Simulation summary

r2SCAN predicts that an O atom (bonded to 3 Ga; 3.52 Å from the defect) at an O vacancy (charge 0; the missing O was bonded to 1 In and 2 Ga; nearest metals In at 1.8 Å, Ga at 1.8 Å, Ga at 3.0 Å, Ga at 3.1 Å and Ga at 3.5 Å) in a-InGaO (In:Ga = 1:5) (remark: not checked against measurements; a learned potential made the glass; with the core hole its sign may differ) has an O 1s binding energy shift without final-state effects, relative to the O average in the defect-free film of 0.45 eV and a ΔEB(O 1s, initial state) with respect to the same site in the defect-free cell of -0.18 eV.
r2SCAN predicts that an O atom (bonded to 3 In; 3.49 Å from the defect) at interstitial H (charge -1; as a hydroxyl; nearest metals In at 2.7 Å, In at 2.8 Å, In at 2.9 Å, In at 3.2 Å and In at 3.7 Å) in amorphous In2O3 (remark: not checked against measurements; a learned potential made the glass; metals trap two of the electrons, and in HSE06 such forms are almost never as stable as charge +1; without the cell's charged background, about 0.2 eV higher per unit of positive charge; with the core hole its sign may differ) has an O 1s binding energy shift without final-state effects, relative to the O average in the defect-free film of -0.10 eV and a ΔEB(O 1s, initial state) with respect to the same site in the defect-free cell of -0.22 eV.
r2SCAN predicts that an O atom (bonded to 2 Ga and 1 Zn; 1.85 Å from the defect) at interstitial H (charge +1; as a hydroxyl; nearest metals Zn at 2.4 Å, Zn at 2.5 Å, Ga at 2.6 Å, Zn at 2.7 Å and Ga at 3.4 Å) in a-GaZnO (Ga:Zn = 1:2) (remark: not checked against measurements; a learned potential made the glass; includes a lasting rearrangement of the glass; without the cell's charged background, about 0.2 eV higher per unit of positive charge; with the core hole its sign may differ) has an O 1s binding energy shift without final-state effects, relative to the O average in the defect-free film of 0.17 eV and a ΔEB(O 1s, initial state) with respect to the same site in the defect-free cell of 0.19 eV.
r2SCAN gives an O atom (bonded to 2 In and 2 Ga; 2.51 Å from the defect) at an O vacancy (charge +2; the missing O was bonded to 1 In and 2 Ga; nearest metals Ga at 2.1 Å, Ga at 2.2 Å, In at 2.9 Å, In at 3.3 Å and Ga at 3.4 Å) in amorphous In-Ga oxide (In:Ga = 1:2) (remark: not checked against measurements; a learned potential made the glass; without the cell's charged background, about 0.2 eV higher per unit of positive charge; with the core hole its sign may differ) an O 1s binding energy shift without final-state effects, relative to the O average in the defect-free film of 0.66 eV and a ΔEB(O 1s, initial state) with respect to the same site in the defect-free cell of 0.70 eV.
r2SCAN predicts that an O atom (neighbours In at 2.08 Å (which has 6 O), In at 2.10 Å (5 O), In at 2.23 Å (3 O); 2.43 Å from the defect) at an O vacancy with one H 3.1 Å away (charge -1; as H on metal; the missing O was bonded to 3 In; the metals nearest to the vacant site are In at 1.5 Å, In at 2.1 Å, In at 2.4 Å, Zn at 2.4 Å and In at 3.6 Å) in amorphous In-Zn oxide (In:Zn = 2:1) (remark: not checked against measurements; a learned potential made the glass; it may ionize in a larger cell; metals trap two of the electrons, and in HSE06 such forms are almost never as stable as charge +1; includes a lasting rearrangement of the glass; without the cell's charged background, about 0.2 eV higher per unit of positive charge; with the core hole its sign may differ) has an O 1s binding energy shift without final-state effects, relative to the O average in the defect-free film of -0.43 eV and a ΔEB(O 1s, initial state) with respect to the same site in the defect-free cell of -0.54 eV.
r2SCAN predicts that an O atom (bonded to 2 Ga and 1 Zn; 3.07 Å from the defect) at an O vacancy holding one H (charge +1; as H on metal; the missing O was bonded to 2 Ga and 1 Zn; nearest metals Zn at 1.7 Å, Ga at 1.8 Å, Ga at 3.1 Å, Ga at 3.3 Å and Ga at 3.3 Å) in a-GaZnO (Ga:Zn = 2:1) (remark: not checked against measurements; a learned potential made the glass; without the cell's charged background, about 0.2 eV higher per unit of positive charge; with the core hole its sign may differ) has an O 1s binding energy shift without final-state effects, relative to the O average in the defect-free film of -0.24 eV and a ΔEB(O 1s, initial state) with respect to the same site in the defect-free cell of -0.11 eV.
r2SCAN gives an O atom (bonded to 2 Ga and 1 Zn; 3.61 Å from the defect) at an O vacancy with one H 2.5 Å away (charge -1; as H on metal; the missing O was bonded to 1 Ga and 2 Zn; the metals nearest to the vacant site are Ga at 1.6 Å, Zn at 1.7 Å, Zn at 2.2 Å, Ga at 2.9 Å and Ga at 3.3 Å) in amorphous Ga-Zn oxide (Ga:Zn = 1:1) (remark: not checked against measurements; a learned potential made the glass; metals trap two of the electrons; without the cell's charged background, about 0.2 eV higher per unit of positive charge; with the core hole its sign may differ) an O 1s binding energy shift without final-state effects, relative to the O average in the defect-free film of -0.09 eV and a ΔEB(O 1s, initial state) with respect to the same site in the defect-free cell of -0.28 eV.
r2SCAN predicts that an O atom (bonded to 3 Ga; 2.94 Å from the defect) at interstitial H (charge +1; as a hydroxyl; nearest metals Ga at 2.4 Å, Ga at 2.4 Å, Zn at 2.4 Å, Ga at 2.8 Å and Zn at 3.1 Å) in amorphous In-Ga-Zn-O (In:Ga:Zn = 1:4:1) (remark: not checked against measurements; a learned potential made the glass; without the cell's charged background, about 0.2 eV higher per unit of positive charge; with the core hole its sign may differ) has an O 1s binding energy shift without final-state effects, relative to the O average in the defect-free film of 0.05 eV and a ΔEB(O 1s, initial state) with respect to the same site in the defect-free cell of 0.08 eV.
r2SCAN gives an O atom (bonded to 3 Ga and 1 Zn; to 2 Ga and 1 Zn without the defect; 2.88 Å from the defect) at an O vacancy (charge +2; the missing O was bonded to 2 Ga and 1 Zn; nearest metals Zn at 2.2 Å, Ga at 2.4 Å, Ga at 2.9 Å, Zn at 3.3 Å and Ga at 3.3 Å) in amorphous Ga-Zn oxide (Ga:Zn = 5:1) (remark: not checked against measurements; a learned potential made the glass; includes a lasting rearrangement of the glass; without the cell's charged background, about 0.2 eV higher per unit of positive charge; with the core hole its sign may differ) an O 1s binding energy shift without final-state effects, relative to the O average in the defect-free film of 0.34 eV and a ΔEB(O 1s, initial state) with respect to the same site in the defect-free cell of 0.48 eV.
r2SCAN predicts that an O atom (bonded to 2 In and 1 Ga; 2.57 Å from the defect) at interstitial H (charge +1; as a hydroxyl; nearest metals Ga at 2.4 Å, In at 2.6 Å, Ga at 2.9 Å, In at 2.9 Å and In at 3.1 Å) in a-InGaO (In:Ga = 2:1) (remark: not checked against measurements; a learned potential made the glass; without the cell's charged background, about 0.2 eV higher per unit of positive charge; with the core hole its sign may differ) has an O 1s binding energy shift without final-state effects, relative to the O average in the defect-free film of -0.37 eV and a ΔEB(O 1s, initial state) with respect to the same site in the defect-free cell of 0.12 eV.
r2SCAN predicts that an O atom (neighbours Zn at 1.95 Å (which has 4 O), Zn at 1.96 Å (4 O), In at 2.10 Å (3 O), In at 2.51 Å (5 O); 2.86 Å from the defect) at an O vacancy (charge 0; the missing O was bonded to 1 In and 2 Zn; nearest metals In at 1.2 Å, Zn at 1.8 Å, Zn at 1.8 Å, In at 3.4 Å and Zn at 3.5 Å) in a-InZnO (In:Zn = 1:1) (remark: not checked against measurements; a learned potential made the glass; with the core hole its sign may differ) has an O 1s binding energy shift without final-state effects, relative to the O average in the defect-free film of 0.13 eV and a ΔEB(O 1s, initial state) with respect to the same site in the defect-free cell of 0.49 eV.
r2SCAN gives an O atom (bonded to 3 In and 1 Ga; 3.02 Å from the defect) at an O vacancy holding one H (charge -1; as H on metal; the missing O was bonded to 4 In; nearest metals In at 2.2 Å, In at 2.3 Å, In at 2.5 Å, In at 2.6 Å and Ga at 3.5 Å) in amorphous In-Ga-Zn oxide (In:Ga:Zn = 3:1:1) (remark: not checked against measurements; a learned potential made the glass; it may ionize in a larger cell; metals trap two of the electrons, and in HSE06 such forms are almost never as stable as charge +1; without the cell's charged background, about 0.2 eV higher per unit of positive charge; with the core hole its sign may differ) an O 1s binding energy shift without final-state effects, relative to the O average in the defect-free film of 0.26 eV and a ΔEB(O 1s, initial state) with respect to the same site in the defect-free cell of 0.19 eV.